ZrCoIrSn (F-43m) by DFT (r2SCAN) → volume-normalized absorption cross section of a small nanosphere in water (400–700 nm) 6.3 μm²/μm³, volume-normalized absorption cross section of a small nanosphere in water (700–1350 nm) 0.82 μm²/μm³
Ni2Sr2Ge (No. 15) by DFT (r2SCAN) → volume-normalized absorption cross section of a small nanosphere in water (400–700 nm) 24 μm²/μm³, volume-normalized absorption cross section of a small nanosphere in water (700–1350 nm) 5.0 μm²/μm³
AlMgSc2 (No. 123) by DFT (r2SCAN) → volume-normalized absorption cross section of a small nanosphere in water (400–700 nm) 18 μm²/μm³, volume-normalized absorption cross section of a small nanosphere in water (700–1350 nm) 4.2 μm²/μm³
InZn2Sr3 (No. 65) by DFT (r2SCAN) → volume-normalized absorption cross section of a small nanosphere in water (400–700 nm) 34 μm²/μm³, volume-normalized absorption cross section of a small nanosphere in water (700–1350 nm) 7.3 μm²/μm³
AlMn4Ta (No. 216) by DFT (r2SCAN) → volume-normalized absorption cross section of a small nanosphere in water (400–700 nm) 11 μm²/μm³, volume-normalized absorption cross section of a small nanosphere in water (700–1350 nm) 3.2 μm²/μm³
SnPd7Si2 (No. 139) by DFT (r2SCAN) → volume-normalized absorption cross section of a small nanosphere in water (400–700 nm) 19 μm²/μm³, volume-normalized absorption cross section of a small nanosphere in water (700–1350 nm) 6.1 μm²/μm³
PdFe3 (No. 123) by DFT (r2SCAN) → volume-normalized absorption cross section of a small nanosphere in water (400–700 nm) 16 μm²/μm³, volume-normalized absorption cross section of a small nanosphere in water (700–1350 nm) 4.9 μm²/μm³
Ti4InAsN2 (P-6m2) by DFT (r2SCAN) → volume-normalized absorption cross section of a small nanosphere in water (400–700 nm) 14 μm²/μm³, volume-normalized absorption cross section of a small nanosphere in water (700–1350 nm) 5.1 μm²/μm³
Pd5SrSb2 (No. 71) by DFT (r2SCAN) → volume-normalized absorption cross section of a small nanosphere in water (400–700 nm) 25 μm²/μm³, volume-normalized absorption cross section of a small nanosphere in water (700–1350 nm) 7.1 μm²/μm³
Ni4La3 (No. 63) by DFT (r2SCAN) → volume-normalized absorption cross section of a small nanosphere in water (400–700 nm) 14 μm²/μm³, volume-normalized absorption cross section of a small nanosphere in water (700–1350 nm) 4.6 μm²/μm³
Pt8Pd2Sb (No. 12) by DFT (r2SCAN) → volume-normalized absorption cross section of a small nanosphere in water (400–700 nm) 14 μm²/μm³, volume-normalized absorption cross section of a small nanosphere in water (700–1350 nm) 2.9 μm²/μm³
Al2PtNi (No. 123) by DFT (r2SCAN) → volume-normalized absorption cross section of a small nanosphere in water (400–700 nm) 21 μm²/μm³, volume-normalized absorption cross section of a small nanosphere in water (700–1350 nm) 7.2 μm²/μm³
Sn3Ag2Sr2 (No. 63) by DFT (r2SCAN) → volume-normalized absorption cross section of a small nanosphere in water (400–700 nm) 13 μm²/μm³, volume-normalized absorption cross section of a small nanosphere in water (700–1350 nm) 8.0 μm²/μm³
Cu2Pd5Sc (No. 55) by DFT (r2SCAN) → volume-normalized absorption cross section of a small nanosphere in water (400–700 nm) 16 μm²/μm³, volume-normalized absorption cross section of a small nanosphere in water (700–1350 nm) 4.1 μm²/μm³
Zn2Rh2Mg (No. 127) by DFT (r2SCAN) → volume-normalized absorption cross section of a small nanosphere in water (400–700 nm) 23 μm²/μm³, volume-normalized absorption cross section of a small nanosphere in water (700–1350 nm) 5.1 μm²/μm³
Mg2BaSi2 (No. 129) by DFT (r2SCAN) → volume-normalized absorption cross section of a small nanosphere in water (400–700 nm) 11 μm²/μm³, volume-normalized absorption cross section of a small nanosphere in water (700–1350 nm) 6.8 μm²/μm³
ZnCo2Mn (No. 44) by DFT (r2SCAN) → volume-normalized absorption cross section of a small nanosphere in water (400–700 nm) 15 μm²/μm³, volume-normalized absorption cross section of a small nanosphere in water (700–1350 nm) 6.6 μm²/μm³
GaNi2Y2 (No. 15) by DFT (r2SCAN) → volume-normalized absorption cross section of a small nanosphere in water (400–700 nm) 19 μm²/μm³, volume-normalized absorption cross section of a small nanosphere in water (700–1350 nm) 5.0 μm²/μm³
Zr8Te2S (No. 12) by DFT (r2SCAN) → volume-normalized absorption cross section of a small nanosphere in water (400–700 nm) 14 μm²/μm³, volume-normalized absorption cross section of a small nanosphere in water (700–1350 nm) 5.0 μm²/μm³
Zn6RuMg2 (No. 12) by DFT (r2SCAN) → volume-normalized absorption cross section of a small nanosphere in water (400–700 nm) 13 μm²/μm³, volume-normalized absorption cross section of a small nanosphere in water (700–1350 nm) 4.1 μm²/μm³
HfZrFeIr (F-43m) by DFT (r2SCAN) → volume-normalized absorption cross section of a small nanosphere in water (400–700 nm) 13 μm²/μm³, volume-normalized absorption cross section of a small nanosphere in water (700–1350 nm) 5.3 μm²/μm³
Co2CsS2 (No. 139) by DFT (r2SCAN) → volume-normalized absorption cross section of a small nanosphere in water (400–700 nm) 15 μm²/μm³, volume-normalized absorption cross section of a small nanosphere in water (700–1350 nm) 5.6 μm²/μm³
AgPdLa6 (No. 139) by DFT (r2SCAN) → volume-normalized absorption cross section of a small nanosphere in water (400–700 nm) 19 μm²/μm³, volume-normalized absorption cross section of a small nanosphere in water (700–1350 nm) 4.3 μm²/μm³
BiPt2Pd6 (No. 12) by DFT (r2SCAN) → volume-normalized absorption cross section of a small nanosphere in water (400–700 nm) 15 μm²/μm³, volume-normalized absorption cross section of a small nanosphere in water (700–1350 nm) 3.6 μm²/μm³
Mg5Ni2Ga12 (Cmmm) by DFT (r2SCAN) → volume-normalized absorption cross section of a small nanosphere in water (400–700 nm) 8.3 μm²/μm³, volume-normalized absorption cross section of a small nanosphere in water (700–1350 nm) 2.6 μm²/μm³
CaPd2Al (P63/mmc) by DFT (r2SCAN) → volume-normalized absorption cross section of a small nanosphere in water (400–700 nm) 32 μm²/μm³, volume-normalized absorption cross section of a small nanosphere in water (700–1350 nm) 6.9 μm²/μm³
B2 ZnLa by DFT (r2SCAN) → volume-normalized absorption cross section of a small nanosphere in water (400–700 nm) 20 μm²/μm³, volume-normalized absorption cross section of a small nanosphere in water (700–1350 nm) 4.9 μm²/μm³
Ag4Sr2Sb3As (No. 115) by r2SCAN+rVV10 → volume-normalized absorption cross section of a small nanosphere in water (400–700 nm) 14 μm²/μm³, volume-normalized absorption cross section of a small nanosphere in water (700–1350 nm) 10 μm²/μm³
Sr2InGa2 (P4/mbm) by DFT (r2SCAN) → volume-normalized absorption cross section of a small nanosphere in water (400–700 nm) 20 μm²/μm³, volume-normalized absorption cross section of a small nanosphere in water (700–1350 nm) 5.5 μm²/μm³
IrLuSi (No. 62) by DFT (r2SCAN) → volume-normalized absorption cross section of a small nanosphere in water (400–700 nm) 12 μm²/μm³, volume-normalized absorption cross section of a small nanosphere in water (700–1350 nm) 5.0 μm²/μm³
Ga6NbTi (No. 123) by DFT (r2SCAN) → volume-normalized absorption cross section of a small nanosphere in water (400–700 nm) 6.1 μm²/μm³, volume-normalized absorption cross section of a small nanosphere in water (700–1350 nm) 3.0 μm²/μm³
Au5Cu4Pt4 (No. 87) by DFT (r2SCAN) → volume-normalized absorption cross section of a small nanosphere in water (400–700 nm) 18 μm²/μm³, volume-normalized absorption cross section of a small nanosphere in water (700–1350 nm) 3.8 μm²/μm³